crystal	symmetry	system	functional	remark	result	measured
SnReS3Se	P3m1	substitutional Ta on the Sn site (Ta_Sn), 1-in-4 replacement	PBE+D3(BJ)	-	cell parameter a 3.419 Å; unit cell dimension c 12.01 Å; avg. dopant–NN distance (6 neighbors) 2.511 Å; relative change in volume per atom -0.010 %	-
Fe2Co2Ni	C2/m	(001) surface, 5.5 Å thick film	MEAM (force field)	-	E_surf 2.3 J m⁻²	-
TiCo6Si3Ge3	P3m1	-	LDA (VWN)	-	calculated electronic band gap 0.0 eV	-
rock-salt LiBr	Fm-3m	(001) surface, 16.2 Å film	GGA-PBEsol	-	E_surf 0.1 J m⁻²	-
GeSiO4	Cmmm	substitutional Cl on the O site (Cl_O) (next to 2 Ge and 1 Si), 1-in-16 replacement	r²SCAN	-	ΔE_sub 8.1 eV	-
CoPdGeSi	P21	(001) surface, 14.1 Å thick film	GGA-PBEsol	-	near-Fermi-level density of states (DOS, window half-width ≈ 0.2 eV) 0.475 states/eV per atom	-
2H-SnS2	P-3m1	two-dimensional structure, 3-layer slab	HSE06@PBE	-	electron affinity (EA) 5.0 eV	SnS2 (P-3m1): electron affinity 4.2 eV
L10 AuAg	P4/mmm	-	GGA-PBEsol	doubtful: it includes the strain energy of another functional's geometry	formation energy per atom 0.0 eV per atom	Ag0.5Au0.5 (alloy, Fm-3m): formation enthalpy -0.95 kcal/mol, or -0.0412 eV/atom (solid solution)